* B4As3Sb (space group Cm), -3% biaxial strain in the (001) plane: PET-MAD-S 1.6 (machine-learned potential) volume 14 Å³ per atom
* ordered Rb0.5Na0.5PbI3 (space group P4/mmm): revPBE+D3(BJ) (remark: doubtful: it includes the strain energy of another functional's geometry) formation energy -1.1 eV per atom
* MgSnO2 (space group P4mm): r²SCAN+D3(BJ) volume 17 Å³ per atom
* CuMnSb (space group I-4m2): PBE largest spin moment on one atom 3.914 μB [observed: CuMnSb (cubic, F-43m): ordered moment 3.9 μB (for Mn, 4.2 K)]
* ZrH4 (space group Cmcm): rev-vdW-DF2 formation energy -0.2 eV per atom
* Mn2CoPdGe2 (space group P-6m2), on the lattice of Mn2CoNiGe2: PBE density of states within about 0.2 eV of the Fermi level 0.716 states/eV per atom, spin polarisation near the Fermi level -19.44 %, largest spin moment on one atom 2.530 μB
* alpha-manganese telluride, +2.4% (0001) biaxial strain: SCAN largest spin moment on one atom 4.162 μB [observed: unstrained MnTe (NiAs type, P63/mmc): ordered moment 5 μB (for Mn)]
* In3Al2As4P (space group R3m): MACE-MPA-0 (machine-learned potential) lowest optical phonon at the zone centre (negative if imaginary) 34.56 cm⁻¹